DFT results

Al2SeSBrCl (Pm, No. 6), 1 + 1 superlattice by r2SCAN+D3(BJ) -> me* 0.40 mₑ